{"compound": "amorphous In-Ga-Zn oxide (In:Ga:Zn = 4:2:3)", "system": "O atom (neighbours Ga at 1.92 Å (which has 4 O), Zn at 1.94 Å (4 O), Ga at 1.98 Å (5 O), In at 2.63 Å (5 O); 3.35 Å from the defect) at an O vacancy (charge 0; the missing O was bonded to 2 In and 1 Ga; nearest metals Ga at 1.4 Å, In at 1.8 Å, In at 2.3 Å, Zn at 2.7 Å and Zn at 3.4 Å)", "method": "LAK with a full core hole on r2SCAN geometries", "remark": "such values missed their lab check; a learned potential made the glass", "O K-edge absorption onset shift relative to the same atom without the defect [eV]": -0.11, "ΔE_centroid (O K-edge XAS, relative to the same atom without the defect) [eV]": 0.20}